formula  space group  system  theory  result
tetragonal NbNi(110) surface  P4/mmm, No. 123  7.6 Å thick film  DFT (r2SCAN)  work function φ 4.2 eV
3R beta-CuCNS  R3m, No. 160  Ge_Cu center, 1 out of 16  DFT (r2SCAN)  cell length a 3.823 Å; c 16.51 Å; avg. dopant–NN distance 1.903 Å; relative variation of the volume per atom 2.698 %